Computed values

r²SCAN gives Cu4Ge2Se3S3 in #25 (Pmm2-type order, 50% pairs of dissimilar atoms) a spectral reflectance at 589 nm of 22.79 %, a n at 589 nm of 2.224, an extinction coefficient k at 589 nm of 1.062, a n at 193 nm of 1.981 and an extinction coefficient k at 193 nm of 1.527.
HSE06+BSE gives ScInGe2O7 in #12 a spectral reflectance at 589 nm of 9.820 % and a n at 589 nm of 1.913.
GGA-PBEsol gives RuCuAl3 in I4mm (+2.25% shear strain between [110] and [001]) a spectral reflectance at 589 nm of 48.13 %, a n at 589 nm of 3.221, an extinction coefficient k at 589 nm of 2.650, a n at 193 nm of 1.402 and an extinction coefficient k at 193 nm of 2.555.
GGA-PBEsol predicts that TiCo2NiSi5 (titanium cobalt nickel silicide) in #156 (+0.8% uniaxial strain parallel to [11-20]) has a spectral reflectance at 589 nm of 48.87 %, a n at 589 nm of 4.226, an extinction coefficient k at 589 nm of 2.398, a n at 193 nm of 1.650 and an extinction coefficient k at 193 nm of 2.743.
r²SCAN predicts that AlTa4W5 in P4/mmm has a spectral reflectance at 589 nm of 56.71 %, a n at 589 nm of 2.898, an extinction coefficient k at 589 nm of 3.403, a n at 193 nm of 1.740 and an extinction coefficient k at 193 nm of 3.152.
optB88-vdW gives AuCu2GaS4 (gold copper gallium sulfide) in #121 (+2% equibiaxial strain in (001)) a spectral reflectance at 589 nm of 5.928 %, a n at 589 nm of 1.581, an extinction coefficient k at 589 nm of 0.246, a n at 193 nm of 2.145 and an extinction coefficient k at 193 nm of 1.429.
v2-sregTM predicts that Co2N (cobalt nitride) in #136 has a spectral reflectance at 589 nm of 62.41 %, a n at 589 nm of 3.538, an extinction coefficient k at 589 nm of 4.130, a n at 193 nm of 0.979 and an extinction coefficient k at 193 nm of 1.299.
revTPSS gives NbSi7C8 in P3m1 a spectral reflectance at 589 nm of 30.67 %, a n at 589 nm of 3.441, an extinction coefficient k at 589 nm of 0.364, a n at 193 nm of 3.488 and an extinction coefficient k at 193 nm of 1.754.